Relaxed structures from a DFT study of Au on Ge's site at the perfect screw dislocation in Ge (Fd-3m)

They can include metastable forms and reference structures, such as a clean host or a free molecule. Learned potentials proposed many of the starting structures, and made any amorphous part.

The defect in the dipole's cell (AuGe575, charge -1), relaxed in r2SCAN:
576
Lattice="21.2816 -19.7002 2.0054 20.7081 19.7002 -2.014 0 0 16.0607" pbc="T T T"
Ge 30.176 10.252 -1.015
Ge 27.841 9.481 -0.79
Ge 13.867 6.905 -0.651
Ge 13.871 9.364 -0.716
Ge 25.512 6.234 -0.597
Ge 16.189 10.209 -0.581
Ge 23.176 10.286 -0.576
Ge 25.489 13.588 -0.615
Ge 18.553 6.139 -0.486
Ge 20.868 6.985 -0.481
Ge 20.857 9.445 -0.526
Ge 16.186 12.67 -0.548
Ge 23.167 12.747 -0.521
Ge 18.502 13.51 -0.475
Ge 18.586 3.682 -0.337
Ge 18.477 15.969 -0.341
Ge 20.783 16.823 -0.319
Ge 20.717 19.279 -0.062
Ge 16.447 0.38 -0.023
Ge 23.327 0.447 -0.03
Ge 40.812 0.406 -0.004
Ge 14.19 -0.475 0.057
Ge 5.838 0.472 0.085
Ge 30.115 0.577 0.158
Ge 21.09 -2.864 0.291
Ge 25.774 -3.633 0.449
Ge 14.118 -2.938 0.381
Ge 5.714 2.921 0.377
Ge 36.066 3.622 0.382
Ge 33.75 2.751 0.496
Ge 28.083 -2.759 0.629
Ge 8.047 3.672 0.635
Ge 11.829 -6.296 0.745
Ge 11.839 -3.876 0.67
Ge 8.046 6.152 0.743
Ge 30.455 -6.952 0.904
Ge 31.36 6.976 0.86
Ge 31.365 9.434 0.94
Ge 30.461 -9.424 0.971
Ge 10.359 9.423 1.025
Ge 9.475 -6.988 1.076
Ge 10.36 6.955 1.101
Ge 32.775 -6.157 1.236
Ge 29.011 6.284 1.188
Ge 12.696 10.198 1.244
Ge 32.769 -3.678 1.34
Ge 29.004 3.871 1.254
Ge 26.678 10.285 1.273
Ge 26.675 12.754 1.339
Ge 7.066 -2.776 1.436
Ge 12.752 2.798 1.412
Ge 15.05 6.107 1.405
Ge 24.357 7.01 1.447
Ge 17.361 9.403 1.443
Ge 24.349 9.469 1.415
Ge 15.011 13.487 1.447
Ge 26.687 3.041 1.51
Ge 22.04 6.17 1.534
Ge 17.371 6.944 1.495
Ge 19.679 10.245 1.482
Ge 19.668 12.704 1.526
Ge 21.982 13.547 1.512
Ge 4.751 -3.643 1.557
Ge 35.105 -2.935 1.586
Ge 15.07 3.645 1.557
Ge 10.754 -0.568 1.678
Ge 19.761 2.859 1.706
Ge 22.066 3.711 1.677
Ge 21.95 16.004 1.657
Ge 34.98 -0.486 1.859
Ge 26.73 0.653 1.94
Ge 17.54 -0.452 2.045
Ge 24.491 -0.343 2.045
Ge 2.291 0.439 1.984
Ge 12.97 0.369 1.971
Ge 19.839 0.405 1.992
Ge 37.298 0.376 1.971
Ge 6.975 -0.341 2.116
Ge 20.039 -16.838 2.268
Ge 22.344 -15.982 2.295
Ge 22.289 -3.664 2.337
Ge 17.599 -2.909 2.29
Ge 37.251 2.825 2.34
Ge 22.322 -13.523 2.435
Ge 15.292 -3.754 2.39
Ge 24.613 -2.801 2.411
Ge 4.543 3.742 2.39
Ge 17.656 -12.762 2.472
Ge 24.636 -12.68 2.518
Ge 17.653 -10.299 2.529
Ge 19.973 -9.45 2.491
Ge 19.973 -6.986 2.452
Ge 15.305 -6.211 2.527
Ge 22.292 -6.131 2.471
Ge 15.334 -13.609 2.558
Ge 24.638 -10.217 2.557
Ge 10.627 -2.895 2.616
Ge 32.514 3.602 2.627
Ge 12.989 -9.494 2.729
Ge 26.952 -9.368 2.705
Ge 12.993 -7.045 2.74
Ge 26.964 -6.907 2.651
Ge 30.056 0.452 2.716
Ge 29.292 -6.09 2.85
Ge 29.277 -3.599 2.803
Ge 9.2 3.007 2.769
Ge 32.533 6.079 2.784
Ge 30.175 10.26 3.006
Ge 9.103 0.597 3.052
Ge 30.169 2.873 3.138
Ge 33.978 -7.047 3.242
Ge 8.3 -6.134 3.157
Ge 11.549 6.115 3.18
Ge 8.316 -3.658 3.28
Ge 11.552 3.643 3.322
Ge 27.846 7.007 3.263
Ge 13.863 9.399 3.304
Ge 27.845 9.47 3.258
Ge 31.622 -2.89 3.374
Ge 13.873 6.933 3.37
Ge 16.189 10.216 3.435
Ge 23.171 10.277 3.438
Ge 25.484 13.575 3.387
Ge 18.545 6.131 3.527
Ge 25.521 6.198 3.458
Ge 20.862 6.977 3.531
Ge 20.853 9.436 3.487
Ge 16.18 12.675 3.466
Ge 23.165 12.737 3.49
Ge 18.495 13.518 3.541
Ge 36.281 -3.754 3.589
Ge 3.546 -2.838 3.626
Ge 16.262 2.818 3.625
Ge 25.542 3.74 3.578
Ge 38.588 -2.91 3.689
Ge 23.233 2.894 3.708
Ge 18.574 3.671 3.673
Ge 18.471 15.978 3.678
Ge 20.777 16.827 3.701
Ge 38.53 -0.452 3.926
Au 27.957 -0.349 3.856
Ge 3.38 -0.393 3.981
Ge 21.003 -0.419 4.026
Ge 16.308 0.371 3.997
Ge 23.285 0.438 4.002
Ge 33.964 0.36 3.999
Ge 40.832 0.402 3.982
Ge 20.695 19.282 3.98
Ge 13.989 -0.491 4.106
Ge 5.637 0.459 4.066
Ge 31.728 -0.546 4.246
Ge 23.52 -16.807 4.275
Ge 18.858 -16.026 4.31
Ge 18.77 -3.731 4.314
Ge 21.076 -2.875 4.298
Ge 18.791 -6.19 4.45
Ge 14.114 -2.94 4.394
Ge 5.712 2.922 4.394
Ge 36.055 3.641 4.411
Ge 18.833 -13.565 4.457
Ge 25.808 -13.501 4.527
Ge 21.151 -12.716 4.453
Ge 21.147 -10.253 4.5
Ge 23.468 -9.404 4.548
Ge 16.477 -7.033 4.521
Ge 23.473 -6.937 4.505
Ge 25.846 -3.595 4.488
Ge 33.737 2.79 4.542
Ge 14.154 -12.802 4.615
Ge 16.476 -9.494 4.552
Ge 25.795 -6.076 4.615
Ge 11.781 -3.691 4.646
Ge 28.129 -12.684 4.706
Ge 14.16 -10.343 4.685
Ge 28.131 -10.226 4.725
Ge 11.782 -6.171 4.747
Ge 7.991 3.859 4.692
Ge 28.177 -2.695 4.76
Ge 8.002 6.279 4.774
Ge 30.466 -6.983 4.916
Ge 31.343 6.921 4.859
Ge 31.349 9.394 4.946
Ge 30.461 -9.444 4.981
Ge 10.365 9.427 5.043
Ge 9.467 -6.973 5.104
Ge 10.357 6.967 5.111
Ge 32.822 -6.296 5.24
Ge 29.031 6.088 5.204
Ge 32.834 -3.876 5.309
Ge 29.025 3.588 5.275
Ge 12.695 10.208 5.291
Ge 26.659 10.308 5.285
Ge 7.076 -2.819 5.417
Ge 15.048 6.091 5.418
Ge 24.342 9.471 5.432
Ge 26.658 12.765 5.358
Ge 12.763 2.76 5.46
Ge 17.368 6.937 5.511
Ge 24.345 7.011 5.465
Ge 17.361 9.4 5.457
Ge 19.681 10.243 5.495
Ge 19.672 12.704 5.536
Ge 15.016 13.485 5.473
Ge 21.99 13.55 5.524
Ge 4.757 -3.664 5.558
Ge 35.111 -2.942 5.6
Ge 26.702 2.801 5.561
Ge 15.079 3.623 5.577
Ge 22.031 6.171 5.55
Ge 9.072 0.549 5.693
Ge 19.749 2.859 5.718
Ge 22.055 3.712 5.689
Ge 21.962 16.011 5.668
Ge 35.181 -0.479 5.915
Ge 26.689 0.31 5.863
Ge 17.535 -0.458 6.01
Ge 6.856 -0.39 5.979
Ge 19.817 0.403 5.979
Ge 37.439 0.373 5.999
Ge 24.39 -0.414 6.073
Ge 12.853 0.324 6.135
Ge 2.288 0.437 6.051
Ge 20.043 -16.844 6.277
Ge 22.349 -15.994 6.305
Ge 22.238 -3.705 6.344
Ge 17.589 -2.913 6.295
Ge 37.269 2.818 6.345
Ge 22.326 -13.534 6.448
Ge 15.284 -3.765 6.408
Ge 24.543 -2.859 6.397
Ge 4.539 3.74 6.403
Ge 17.653 -12.759 6.49
Ge 24.64 -12.691 6.532
Ge 17.648 -10.3 6.545
Ge 19.965 -9.458 6.508
Ge 19.956 -7.002 6.469
Ge 15.299 -6.224 6.533
Ge 22.269 -6.159 6.484
Ge 15.335 -13.6 6.586
Ge 24.634 -10.232 6.57
Ge 9.201 2.873 6.637
Ge 12.972 -9.51 6.712
Ge 26.959 -9.42 6.712
Ge 12.977 -7.047 6.702
Ge 26.957 -6.955 6.657
Ge 32.494 3.621 6.681
Ge 29.311 -3.737 6.769
Ge 10.628 -3.023 6.779
Ge 32.516 6.097 6.809
Ge 29.293 -6.184 6.882
Ge 31.695 -0.621 6.906
Ge 30.17 10.237 7.011
Ge 10.725 -0.614 7.066
Ge 8.279 -6.13 7.182
Ge 31.64 -3.033 7.243
Ge 11.528 6.108 7.19
Ge 27.835 6.997 7.215
Ge 27.838 9.455 7.234
Ge 33.979 -7.037 7.307
Ge 8.277 -3.661 7.329
Ge 30.176 2.85 7.328
Ge 11.511 3.634 7.307
Ge 13.872 9.36 7.315
Ge 25.523 6.16 7.443
Ge 13.867 6.902 7.38
Ge 25.488 13.589 7.414
Ge 18.551 6.139 7.545
Ge 20.865 6.984 7.55
Ge 20.855 9.444 7.505
Ge 16.189 10.206 7.45
Ge 23.174 10.287 7.455
Ge 16.188 12.667 7.482
Ge 23.166 12.749 7.51
Ge 36.282 -3.758 7.602
Ge 3.567 -2.841 7.631
Ge 25.54 3.69 7.566
Ge 18.502 13.509 7.555
Ge 38.585 -2.91 7.715
Ge 16.278 2.825 7.652
Ge 23.219 2.884 7.716
Ge 18.583 3.681 7.694
Ge 18.479 15.968 7.69
Ge 20.784 16.825 7.711
Ge 33.828 0.313 7.857
Ge 38.537 -0.456 7.992
Ge 3.521 -0.392 8.003
Ge 20.935 -0.427 8.044
Ge 27.801 -0.421 8.005
Ge 16.446 0.378 8.007
Ge 23.216 0.433 8.015
Ge 40.816 0.406 8.025
Ge 20.721 19.28 7.967
Ge 14.189 -0.476 8.086
Ge 5.838 0.471 8.115
Ge 23.513 -16.805 8.3
Ge 18.866 -16.023 8.32
Ge 18.752 -3.731 8.329
Ge 21.056 -2.881 8.31
Ge 30.025 0.529 8.273
Ge 14.116 -2.941 8.41
Ge 5.714 2.92 8.407
Ge 36.064 3.619 8.414
Ge 18.837 -13.566 8.469
Ge 21.151 -12.722 8.464
Ge 21.142 -10.264 8.513
Ge 16.463 -7.035 8.539
Ge 23.452 -6.963 8.516
Ge 18.778 -6.191 8.464
Ge 25.75 -3.667 8.467
Ge 33.749 2.75 8.529
Ge 25.809 -13.502 8.552
Ge 14.14 -12.784 8.633
Ge 16.469 -9.495 8.568
Ge 23.459 -9.421 8.562
Ge 25.772 -6.128 8.618
Ge 28.077 -2.832 8.631
Ge 14.142 -10.315 8.7
Ge 11.837 -3.881 8.699
Ge 8.047 3.67 8.667
Ge 28.123 -12.667 8.774
Ge 28.128 -10.214 8.774
Ge 11.825 -6.302 8.774
Ge 8.046 6.149 8.775
Ge 30.474 -7.001 8.946
Ge 31.346 6.96 8.888
Ge 30.47 -9.459 9.012
Ge 31.356 9.422 8.969
Ge 9.472 -6.999 9.105
Ge 10.362 6.946 9.14
Ge 10.363 9.41 9.068
Ge 28.992 6.261 9.218
Ge 32.785 -6.178 9.268
Ge 28.98 3.839 9.282
Ge 12.699 10.19 9.278
Ge 26.678 10.281 9.294
Ge 32.791 -3.699 9.362
Ge 12.752 2.797 9.445
Ge 15.05 6.106 9.437
Ge 24.351 9.461 9.437
Ge 26.676 12.751 9.363
Ge 7.066 -2.776 9.466
Ge 17.369 6.944 9.526
Ge 24.359 6.997 9.463
Ge 17.361 9.403 9.475
Ge 19.678 10.246 9.512
Ge 15.015 13.483 9.479
Ge 21.981 13.552 9.54
Ge 4.751 -3.642 9.587
Ge 35.117 -2.939 9.618
Ge 26.7 2.901 9.593
Ge 15.07 3.644 9.59
Ge 22.038 6.168 9.564
Ge 19.668 12.704 9.557
Ge 10.756 -0.57 9.709
Ge 19.755 2.856 9.738
Ge 22.061 3.71 9.708
Ge 21.95 16.008 9.687
Ge 34.989 -0.487 9.883
Ge 26.628 0.438 9.942
Ge 2.294 0.44 10.014
Ge 12.973 0.368 10.003
Ge 19.814 0.402 10.042
Ge 37.306 0.373 9.999
Ge 17.521 -0.456 10.087
Ge 24.366 -0.401 10.051
Ge 6.975 -0.341 10.146
Ge 20.038 -16.839 10.296
Ge 22.344 -15.983 10.325
Ge 17.593 -2.913 10.323
Ge 15.286 -3.759 10.422
Ge 22.236 -3.699 10.354
Ge 24.542 -2.848 10.405
Ge 37.255 2.823 10.369
Ge 4.543 3.743 10.421
Ge 22.32 -13.525 10.465
Ge 17.652 -12.768 10.502
Ge 24.635 -12.684 10.548
Ge 19.964 -9.462 10.52
Ge 19.955 -7.002 10.48
Ge 22.269 -6.157 10.496
Ge 15.331 -13.612 10.588
Ge 17.646 -10.306 10.558
Ge 24.635 -10.223 10.587
Ge 15.299 -6.216 10.558
Ge 10.628 -2.896 10.646
Ge 26.952 -9.379 10.733
Ge 26.957 -6.922 10.675
Ge 32.543 3.634 10.665
Ge 12.982 -9.503 10.759
Ge 12.987 -7.052 10.77
Ge 29.307 -3.656 10.764
Ge 9.2 3.006 10.801
Ge 32.542 6.104 10.816
Ge 29.296 -6.129 10.873
Ge 30.089 0.577 10.923
Ge 30.175 10.262 11.034
Ge 9.104 0.595 11.083
Ge 8.3 -6.136 11.184
Ge 30.191 2.99 11.202
Ge 11.55 6.111 11.216
Ge 33.984 -7.056 11.275
Ge 8.317 -3.66 11.309
Ge 27.841 7.021 11.287
Ge 13.864 9.399 11.339
Ge 27.843 9.479 11.283
Ge 31.631 -2.909 11.383
Ge 11.553 3.64 11.357
Ge 13.873 6.932 11.403
Ge 25.486 13.575 11.414
Ge 25.52 6.198 11.472
Ge 20.853 9.438 11.515
Ge 16.19 10.216 11.467
Ge 23.171 10.282 11.457
Ge 16.181 12.675 11.5
Ge 23.165 12.741 11.514
Ge 36.286 -3.759 11.621
Ge 25.537 3.739 11.593
Ge 18.545 6.132 11.558
Ge 20.861 6.979 11.56
Ge 18.496 13.518 11.573
Ge 38.592 -2.911 11.721
Ge 3.546 -2.837 11.656
Ge 16.261 2.817 11.657
Ge 23.232 2.893 11.737
Ge 18.573 3.672 11.705
Ge 18.472 15.978 11.711
Ge 20.777 16.828 11.733
Ge 27.967 -0.342 11.899
Ge 38.539 -0.452 11.953
Ge 3.381 -0.392 12.012
Ge 16.303 0.371 12.04
Ge 23.284 0.44 12.044
Ge 33.977 0.371 12.014
Ge 40.839 0.403 12.011
Ge 20.695 19.282 12.012
Ge 13.986 -0.491 12.143
Ge 21.002 -0.42 12.069
Ge 5.638 0.46 12.097
Ge 23.521 -16.806 12.305
Ge 18.86 -16.027 12.34
Ge 18.768 -3.73 12.348
Ge 21.074 -2.875 12.331
Ge 31.765 -0.581 12.279
Ge 14.116 -2.94 12.428
Ge 5.712 2.923 12.425
Ge 36.068 3.644 12.442
Ge 18.833 -13.566 12.487
Ge 21.149 -12.719 12.484
Ge 21.143 -10.257 12.531
Ge 23.457 -6.949 12.531
Ge 18.792 -6.189 12.481
Ge 25.748 -3.633 12.482
Ge 25.808 -13.5 12.559
Ge 14.163 -12.791 12.645
Ge 16.479 -9.49 12.582
Ge 23.462 -9.413 12.578
Ge 16.478 -7.03 12.553
Ge 25.777 -6.102 12.635
Ge 28.066 -2.771 12.612
Ge 33.75 2.8 12.575
Ge 28.129 -12.684 12.738
Ge 14.164 -10.334 12.717
Ge 11.782 -3.69 12.678
Ge 7.991 3.861 12.723
Ge 28.13 -10.226 12.758
Ge 11.783 -6.169 12.778
Ge 8.001 6.282 12.806
Ge 31.358 6.952 12.894
Ge 30.458 -9.44 13.017
Ge 30.464 -6.977 12.953
Ge 31.358 9.418 12.978
Ge 9.467 -6.971 13.133
Ge 10.356 6.972 13.143
Ge 10.362 9.435 13.077
Ge 29.038 6.16 13.241
Ge 32.824 -6.298 13.267
Ge 32.83 -3.879 13.341
Ge 29.039 3.687 13.325
Ge 12.693 10.214 13.322
Ge 26.66 10.315 13.313
Ge 7.077 -2.818 13.446
Ge 15.049 6.091 13.449
Ge 24.339 9.486 13.45
Ge 26.659 12.77 13.386
Ge 12.764 2.758 13.492
Ge 17.37 6.938 13.542
Ge 24.34 7.034 13.474
Ge 17.363 9.4 13.489
Ge 19.682 10.245 13.525
Ge 15.014 13.488 13.503
Ge 4.758 -3.664 13.586
Ge 35.11 -2.94 13.627
Ge 26.708 2.929 13.604
Ge 15.079 3.624 13.608
Ge 22.033 6.175 13.577
Ge 19.673 12.705 13.567
Ge 21.992 13.549 13.553
Ge 9.071 0.55 13.724
Ge 19.752 2.86 13.748
Ge 22.056 3.716 13.718
Ge 21.963 16.01 13.698
Ge 35.191 -0.476 13.934
Ge 26.839 0.485 13.928
Ge 17.546 -0.455 14.049
Ge 6.856 -0.389 14.01
Ge 19.833 0.405 14.024
Ge 37.448 0.376 14.022
Ge 24.521 -0.375 14.055
Ge 2.288 0.437 14.083
Ge 12.85 0.324 14.169
Ge 20.046 -16.842 14.307
Ge 22.352 -15.992 14.336
Ge 17.598 -2.909 14.332
Ge 15.291 -3.759 14.442
Ge 22.26 -3.679 14.376
Ge 24.572 -2.823 14.437
Ge 37.276 2.82 14.377
Ge 4.54 3.743 14.434
Ge 22.328 -13.531 14.479
Ge 17.659 -12.753 14.521
Ge 19.972 -9.448 14.539
Ge 19.968 -6.988 14.5
Ge 22.284 -6.14 14.516
Ge 15.341 -13.594 14.616
Ge 24.642 -12.686 14.563
Ge 17.654 -10.292 14.576
Ge 24.635 -10.225 14.602
Ge 15.306 -6.217 14.565
Ge 12.981 -9.495 14.743
Ge 26.96 -9.407 14.742
Ge 12.983 -7.035 14.734
Ge 26.953 -6.939 14.685
Ge 9.201 2.874 14.667
Ge 32.514 3.646 14.707
Ge 29.259 -3.634 14.768
Ge 10.629 -3.021 14.81
Ge 32.531 6.118 14.84
Ge 29.273 -6.112 14.884
Ge 31.738 -0.619 14.89
Ge 10.723 -0.613 15.099
Ge 8.28 -6.127 15.212
Ge 11.528 6.11 15.219
Ge 33.974 -7.029 15.342
Ge 31.624 -3.017 15.259
Ge 30.198 2.905 15.341
Ge 11.511 3.636 15.337
Ge 27.839 7.032 15.258
Ge 8.278 -3.659 15.359
Ge 36.276 -3.755 15.634
Ge 25.514 3.795 15.576
Ge 38.581 -2.909 15.746
Ge 3.569 -2.842 15.661
Ge 16.281 2.826 15.682
Ge 23.23 2.901 15.741
Ge 33.848 0.318 15.878
Ge 38.531 -0.455 16.024
Ge 3.52 -0.393 16.034
Ge 21.013 -0.41 16.067
Ge 27.864 -0.324 16.08
Ge 23.515 -16.804 16.332
Ge 18.872 -16.019 16.351
Ge 18.777 -3.717 16.363
Ge 18.841 -13.561 16.5
Ge 21.155 -12.714 16.495
Ge 21.149 -10.254 16.544
Ge 23.465 -6.945 16.549
Ge 18.793 -6.178 16.497
Ge 25.811 -13.497 16.583
Ge 16.479 -9.484 16.599
Ge 23.466 -9.407 16.593
Ge 16.476 -7.024 16.57
Ge 14.153 -12.769 16.663
Ge 14.152 -10.302 16.73
Ge 25.784 -6.101 16.653
Ge 28.123 -12.658 16.804
Ge 28.127 -10.203 16.804
